* B4 Fe1 Mn1 Ni2 (Imm2): r²SCAN, harmonic top of the phonon spectrum by r2SCAN 807 cm⁻¹, lowest phonon among the waves that double the cell (negative if imaginary) by r2SCAN 101 cm⁻¹, ratio of the lowest phonon gap's upper edge to its lower (1 if there is no gap) by r2SCAN 1.38, harmonic heat capacity per volume at 298 K by r2SCAN 3.71 MJ/(m³·K)
* Mn4 N3 (I4/mmm): r²SCAN, harmonic top of the phonon spectrum by r2SCAN 622 cm⁻¹, lowest phonon among the waves that double the cell (negative if imaginary) by r2SCAN 122 cm⁻¹, ratio of the lowest phonon gap's upper edge to its lower (1 if there is no gap) by r2SCAN 1.09, harmonic heat capacity per volume at 298 K by r2SCAN 3.34 MJ/(m³·K)